Calculations on monoclinic HfO2 (P21/c) (no spin) with r2SCAN+rVV10 yield a density of 10.21 g/cm3 and an E_coh per atom of 7.99 eV atom⁻¹. In experiments on HfO2 (monoclinic, P21/c), the cohesive energy is 7.81 eV per atom (atomization enthalpy at 298 K, thermochemical cycle). In experiments on HfO2 (monoclinic, baddeleyite type, P21/c), the density is 10.108 g/cm³ (298 K, X-ray density).
With r2SCAN+rVV10, we obtain for BiLaS3 (Pnma) a density of 5.83 g/cm3, an E_compound − E_competing phases of 34 meV atom⁻¹ and an E_coh per atom of 4.67 eV atom⁻¹.
Calculations on CuHfGe (Pnma) with r2SCAN meta-GGA yield a density of 11.10 g/cm3, an E_compound − E_competing phases of 16 meV atom⁻¹, an E_coh per atom of 5.25 eV atom⁻¹ and a N(E_F) of 0.40 per eV per atom.
Calculations on IrLuSi (Pnma) with r2SCAN meta-GGA yield a density of 12.87 g/cm3, an E_compound − E_competing phases of -86 meV atom⁻¹, an E_coh per atom of 6.56 eV atom⁻¹ and a N(E_F) of 0.28 per eV per atom.
Calculations on In3YN4 (Cm) with r2SCAN meta-GGA yield a density of 6.26 g/cm3 and an E_compound − E_competing phases of 76 meV atom⁻¹.
Calculations on Cu4MgY (F-43m) with r2SCAN meta-GGA yield a density of 6.62 g/cm3, an E_compound − E_competing phases of -33 meV atom⁻¹, an E_coh per atom of 3.79 eV atom⁻¹ and a N(E_F) of 0.39 per eV per atom.
With r2SCAN meta-GGA, we obtain for ZrLu2O5 (C2/c) a density of 7.84 g/cm3, an E_compound − E_competing phases of 68 meV atom⁻¹ and an E_coh per atom of 7.29 eV atom⁻¹.
Calculations on In3Pt12Ti (Im-3m) with r2SCAN meta-GGA yield a density of 17.85 g/cm3, an E_compound − E_competing phases of 3 meV atom⁻¹, an E_coh per atom of 5.58 eV atom⁻¹ and a N(E_F) of 0.65 per eV per atom.
With r2SCAN+rVV10, we obtain for hexagonal MgRbF3 (P6_3/mmc) a density of 4.05 g/cm3, an E_compound − E_competing phases of 9 meV atom⁻¹ and an E_coh per atom of 4.65 eV atom⁻¹.
Calculations on CuFeO(PO4) (Pnma) with r2SCAN+U yield a density of 4.41 g/cm3 and an E_compound − E_competing phases of -14 meV atom⁻¹.
With r2SCAN+rVV10, we obtain for Ag2CuSr3 (Cmcm) a density of 5.01 g/cm3, an E_compound − E_competing phases of 23 meV atom⁻¹, an E_coh per atom of 2.89 eV atom⁻¹ and a N(E_F) of 0.60 per eV per atom.
With r2SCAN meta-GGA, we obtain for ZnBa4O (C2/m) a density of 4.22 g/cm3, an E_compound − E_competing phases of 136 meV atom⁻¹, an E_coh per atom of 2.94 eV atom⁻¹ and a N(E_F) of 0.71 per eV per atom.
Calculations on PtBa2Sb2 (C2/m) with r2SCAN+rVV10 yield a density of 7.12 g/cm3, an E_compound − E_competing phases of 30 meV atom⁻¹, an E_coh per atom of 4.34 eV atom⁻¹ and a N(E_F) of 0.38 per eV per atom.
With r2SCAN+rVV10, we obtain for GaCd2LiTe4 (I-4) a density of 5.31 g/cm3, an E_compound − E_competing phases of 4 meV atom⁻¹ and an E_coh per atom of 2.78 eV atom⁻¹.
Calculations on CrO2 (Pnma) with r2SCAN meta-GGA yield a density of 4.50 g/cm3, an E_compound − E_competing phases of 71 meV atom⁻¹, an E_coh per atom of 5.17 eV atom⁻¹ and a N(E_F) of 0.19 per eV per atom. In the lab, CrO2 (P42/mnm) shows a cohesive energy of 5.16 eV per atom. In the lab, CrO2 (tetragonal, P42/mnm) shows a density of 4.89 g/cm³ (298 K).
With r2SCAN meta-GGA, we obtain for xenotime-type LuPO4 a density of 6.52 g/cm3, an E_compound − E_competing phases of -177 meV atom⁻¹ and an E_coh per atom of 6.44 eV atom⁻¹. In the lab, it shows a density of 6.53 g/cm³.
Calculations on NaLi3SiO4 (I4/m) with r2SCAN meta-GGA yield a density of 2.52 g/cm3, an E_compound − E_competing phases of 12 meV atom⁻¹ and an E_coh per atom of 4.93 eV atom⁻¹.
Calculations on ordered ZnSn0.5Ge0.5N2 (Pmn2_1) with r2SCAN meta-GGA yield a density of 6.34 g/cm3, an E_compound − E_competing phases of 11 meV atom⁻¹ and an E_coh per atom of 3.83 eV atom⁻¹.
Calculations on Ba3SiO5 (I4/mcm) with r2SCAN meta-GGA yield a density of 5.75 g/cm3, an E_compound − E_competing phases of -5 meV atom⁻¹ and an E_coh per atom of 5.93 eV atom⁻¹.
Calculations on K3Ta(O2)4 (I-42m) with r2SCAN meta-GGA yield a density of 3.93 g/cm3, an E_compound − E_competing phases of 123 meV atom⁻¹ and an E_coh per atom of 4.34 eV atom⁻¹.
Calculations on LaY2Co (Pnma) with r2SCAN meta-GGA yield a density of 5.73 g/cm3 and an E_coh per atom of 4.27 eV atom⁻¹.
With r2SCAN+rVV10, we obtain for Sn4NaSe5 (I4/m) a density of 5.75 g/cm3, an E_compound − E_competing phases of 18 meV atom⁻¹, an E_coh per atom of 3.45 eV atom⁻¹ and a N(E_F) of 0.30 per eV per atom.
Calculations on Bi2WO10Te2 (C2/c) with r2SCAN+rVV10 yield a density of 7.93 g/cm3, an E_compound − E_competing phases of -10 meV atom⁻¹ and an E_coh per atom of 4.73 eV atom⁻¹.
Calculations on MoSmO4Br (C2/m) with r2SCAN+rVV10 yield a density of 5.04 g/cm3 and an E_compound − E_competing phases of 15 meV atom⁻¹.
Calculations on Ru3Co3Y2B4 (P6/mmm) with r2SCAN meta-GGA yield a density of 8.13 g/cm3, an E_compound − E_competing phases of 86 meV atom⁻¹, an E_coh per atom of 5.92 eV atom⁻¹ and a N(E_F) of 0.37 per eV per atom.
Calculations on FeAl3Si2 (Pbcn) with r2SCAN meta-GGA yield a density of 3.76 g/cm3, an E_compound − E_competing phases of 16 meV atom⁻¹, an E_coh per atom of 4.28 eV atom⁻¹ and a N(E_F) of 0.29 per eV per atom.
With r2SCAN+rVV10, we obtain for InZnBa3 (Cmcm) a density of 4.78 g/cm3, an E_compound − E_competing phases of 37 meV atom⁻¹, an E_coh per atom of 2.51 eV atom⁻¹ and a N(E_F) of 0.62 per eV per atom.
With r2SCAN meta-GGA, we obtain for Al31Li (Pm-3m) a density of 2.73 g/cm3, an E_compound − E_competing phases of 5 meV atom⁻¹ and a N(E_F) of 0.41 per eV per atom.
With r2SCAN+rVV10, we obtain for GdO3N (Cmme) a density of 5.28 g/cm3, an E_compound − E_competing phases of 163 meV atom⁻¹ and an E_coh per atom of 5.43 eV atom⁻¹.
Calculations on RuBa3O6 (P2_1/c) with r2SCAN+rVV10 yield a density of 6.15 g/cm3, an E_compound − E_competing phases of 65 meV atom⁻¹ and an E_coh per atom of 5.37 eV atom⁻¹.
With r2SCAN+rVV10, we obtain for Heusler AlAu2Sc a density of 11.14 g/cm3, an E_coh per atom of 4.62 eV atom⁻¹ and a N(E_F) of 0.44 per eV per atom.
With r2SCAN meta-GGA, we obtain for ordered Hf0.5Ti2.5N2 (C2/m) a density of 6.68 g/cm3, an E_compound − E_competing phases of 78 meV atom⁻¹, an E_coh per atom of 6.49 eV atom⁻¹ and a N(E_F) of 0.51 per eV per atom.